First-principles data

r²SCAN run on the fcc Cu(111) / C40 VSi2(0001) junction, listed from the bottom up, matched at 3:1 surface cells, strained by up to 1.7%, close-packed rows parallel (remark: this method missed its lab check; an idealized interface) finished: work of adhesion (between the lower Cu and the upper VSi2) = 2.70 J/m²